## Mg₄YbSrSb₄ in P2/m, #10
PET-OMat-S (machine-learned potential) results
wavenumber of the lowest-lying optical phonon at the Brillouin zone centre (negative if imaginary): 34.97 1/cm

## γ′-Fe₄C in Pm3̄m, #221
RPBE results
net magnetic moment μ: 1.6 μB/atom

## Sc₅C₃N in P6₃mc, #186, at 3 GPa
MACE-MPA-0 (machine-learned potential) results
V/N: 15 Å³/atom

## NiPdPtFe in Pmmm, #47
WC results
D(E) averaged from about 0.2 eV below to about 0.2 eV above E_F: 0.863 states/eV per atom
average electron speed at the Fermi level: 3.227 10⁵ m/s
electron spin polarization in an energy window around E_F: -53.96 %
maximum atom-resolved spin moment: 3.206 μB

## ZrSi₂N₄ in Pm, #6, -1% uniaxial strain along [100]
GFN1-xTB (tight binding) results
V/N: 13 Å³/atom

## TiZrSiGe in Pm, #6, -0.8% uniaxial strain along [010]
SevenNet-l3i5 (machine-learned potential) results
total energy per atom referenced to zero strain: 0.387 meV/atom
uniaxial stress σ (positive in tension): -0.906 GPa

## V3CN2 in R32
DFT (PBE) results
V/N: 9 Å³/atom

## EuZrC4 in C2/m
SevenNet-0 (machine-learned potential) results
remark: doubtful: it relaxed to a cell whose proportions differ from the given one's by over 8%
B_0: 104 GPa

## Pb₂SeTe in Pm, #6
DFT (r2SCAN) results
E_form: -0.6 eV per atom

## Cd₄Te₃Se in P4̄3m, #215
DFT-LDA results
wavenumber of the lowest-lying optical phonon at the Brillouin zone centre (negative if imaginary): 36.48 1/cm

## calcium chloride in Fm3̄m, #225
DFT (PBEsol) results
G_VRH: 15.00 GPa
VRH-averaged elastic modulus E: 40.36 GPa
elastic stiffness constant C11: 95.11 GPa
elastic stiffness constant C12: 17.69 GPa
elastic stiffness constant C44: 6.95 GPa

## orthorhombic GeS in Pnma, +1% uniaxial strain along [010]
rev-vdW-DF2 results
longest Ge bond length in the first coordination shell: 2.477 angstrom
⟨ε_⊥⟩: -0.455 %